Q: What does r²SCAN give for the (0001) Tl2NiMn2O6 surface (R-3)?
A: The ionization potential is 4.28 eV.

Q: What does r2SCAN+U give for AgNi3O2F6 (P-3m1)?
A: The volume is 12.5 A^3/atom.

Q: What does r2SCAN+DMFT at 600 K with a fixed double counting give for MnIr3 (P63/mmc)?
A: The magnetic-ion PDOS normalized to the total DOS at the poorer DMFT gap edge (0 when the gap is absent or determined by a wide band) is 0.00 %.

Q: What does a test of r2SCAN+U's magnetic order (no splitting calculated) give for SrV3O8 (C2/m) (remark: not an altermagnet)?
A: The average altermagnetic spin splitting (HSE06) is 0.000 eV.

Task: estimate the r²SCAN result for HfMnSb2 (P-3m1).
Answer: maximum local moment m_max 4.07 μ_B, magnetization 0.53 T, magnitude of the spin polarization at the Fermi level 10 % and magnetic energy difference ΔE = E_other − EFM (lowest-energy other order) 17 meV per magnetic atom

Q: What does r2SCAN+rVV10 give for Na2LiP (P63/mmc)?
A: The net spin moment is 0.00 Bohr magnetons per atom.

Q: What does HSE06 give for Cs2MgH4 (I4/mmm)?
A: The calculated direct band gap is 4.24 eV.

Q: What does optB86b-vdW give for SrCu6As4 (P-6m2)?
A: The calculated band gap is 0.00 eV.

Task: estimate the r²SCAN result for Y2OsGa3 (Cm).
Answer: net spin moment 0.00 Bohr magnetons per atom

Q: What does r2SCAN+rVV10 give for the (010) surface of Ba4Ti3O10 (Fmm2)?
A: The surface energy σ is 0.57 J/m^2.

Task: estimate the r²SCAN result for SmCo4Cu (P-6m2).
Answer: crystal density 8.87 g/cm^3, energy relative to the most stable decomposition products 79 meV atom⁻¹ and density of states at the Fermi level 0.77 per eV per atom

Task: estimate the r²SCAN result for the (001) Ta4N5 surface (I4/m).
Answer: surface energy σ 1.53 J/m^2